DFT results

r2SCAN+U, Reuss's bound at 300 K gives inverse spinel NiFe2O4 in Imma a r2SCAN+U Reuss bulk modulus B_R at 300 K of 191.3 GPa. In the lab, NiFe2O4 (spinel, Fd-3m) shows a bulk modulus of 182 GPa.
r2SCAN, from the Fermi surface gives ReNi2 in Immm a mean plasma frequency of 4.48 eV.
DFT-r2SCAN predicts that AcMgPb in I4/mmm has an enthalpy of formation of -0.56 eV/atom.
DFT-r2SCAN predicts that ZrBi in Cmcm has a bulk modulus K of 89 GPa.